Calculated properties

Compound, Symmetry, Case, Method, Remark, Result
4H-silicon carbide, -, Mn in an interstitial position, hybrid DFT (HSE06), -, transition level above valence band (+2/+1) 0.87 eV; transition level below conduction band (+2/+1) 2.28 eV; transition level above valence band (+1/0) 2.58 eV; transition level below conduction band (+1/0) 0.56 eV; transition level above valence band (0/-1) 2.76 eV; transition level below conduction band (0/-1) 0.38 eV
moskvinite-(Y) (YNa2KSi6O15), -, "Dy atom occupying a Na lattice site, at the defect's most favorable μ limit", r2SCAN with HSE06 band edges, further charges may be stable, formation energy with Fermi level in mid gap -0.83 eV
SnHgAg2Te2S2, C2, La atom occupying a Hg lattice site, DD-RSH-CAM, -, transition level above valence band (+1/0) 0.78 eV; transition level below conduction band (+1/0) 0.00 eV
HfTi5N5, C2/m, -, DFT (r2SCAN), -, states at Fermi level with spin-orbit coupling 0.50 per eV per atom; cohesive energy with spin-orbit coupling 6.64 eV/atom
Pt2Te3, R-3m, -, r2SCAN+rVV10, -, nearest neighbours (Pt–Te) 2.61 Å
BeCd3Se4, P-43m, Se antisite on the Cd site, r2SCAN+rVV10 with HSE06 band edges, -, emission width at 300 K (hole capture at charge -2) 0.37 eV
wurtzite magnesium selenide, P6_3mc, "(11-20) face, terminated by MgSe over MgSe", r2SCAN+rVV10, -, outer atoms move out from slab middle (Mg) -0.41 Å; outer atoms move out from slab middle (Se) 0.15 Å
15R-ZnS, R3m, "Al on Zn's site, site 3a at 0 0 0.27, in the growth that favours it most", r2SCAN with HSE06 band edges, further charges may be stable, formation energy with Fermi level at valence band top (charge +1) -1.98 eV; formation energy with Fermi level at valence band top (charge 0) 1.41 eV; formation energy with Fermi level at valence band top (charge -1) 5.18 eV
Sc2TeS2, Immm, "vacancy on the Te sublattice, at the defect's most favorable μ limit", r2SCAN+rVV10 with HSE06 band edges, further charges may be stable, formation energy with Fermi level at valence band top (charge +2) 0.40 eV; formation energy with Fermi level at valence band top (charge +1) 1.82 eV; formation energy with Fermi level at valence band top (charge 0) 3.33 eV
AlAg2BO4, I-4, "(123) face, terminated by O over Ag (out of AgO) and Ag and, on the other side, terminated by O (out of AgO) over O, BO, Al and Ag", DFT (r2SCAN), -, mean surface energy 0.73 J/m²; filled surface states above valence top 0.29 eV; mean tensile surface stress averaged over directions 0.9 N/m
AgZn2GaSe4, I-42m, Al on Zn's site, r2SCAN with HSE06 band edges, -, transition level above valence band (+1/0) 1.82 eV; transition level below conduction band (+1/0) 0.02 eV
stannite-type copper magnesium tin sulfide, -, "Mg antisite on the Cu site, at the defect's most favorable μ limit", r2SCAN with HSE06 band edges, further charges may be stable, formation energy with Fermi level at valence band top (charge +1) -0.28 eV
AgSnO5As, C2/c, "vacancy on the As sublattice, in equilibrium with the host's decomposition products", r2SCAN with HSE06 band edges, further charges may be stable, formation energy with Fermi level in mid gap 6.40 eV
GaAl3N4, Cm, "Al on Ga's site, in the growth that favours it most", r2SCAN with HSE06 band edges, "Its formation energy is below zero at every Fermi level, so either the crystal takes up this defect in bulk, or a competing phase that would limit it isn't listed", formation energy with Fermi level at valence band top (charge 0) -0.11 eV
Cr2VC2, Cmcm, "(130) face, terminated by V over C", DFT (r2SCAN), -, outer atoms move out from slab middle (V) -0.14 Å
AlGa3O6, P-1, "neutral vacancy on the O sublattice, 2i, frac. coords. 0.13 0.99 0.25, μ_O at the O-rich limit", DFT (r2SCAN), -, unrelaxed formation energy 5.12 eV; change of net moment 0.0 μB